Task: estimate the hybrid DFT (HSE06) result for Cd4SnSe5 [I-4] (at the lattice parameters of Cd4ZnSe5).
Answer: nearest-neighbor distance averaged over all atoms 2.597 Å and mean bond length between the Sn site and its 4 nearest neighbours 2.804 Å

Q: What does DFT (r2SCAN) give for PbCd2SnSe4 [C2]?
A: The V/N is 25.7 Å³ per atom.